Computed values

Formula  Symmetry  Theory  Shear modulus [GPa]  Young's modulus [GPa]
KGdPdO3  C2/m  r²SCAN+rVV10  51  128
potassium niobium vanadium oxide KNbV2O8  Pnma, no. 62  r²SCAN+rVV10  21  53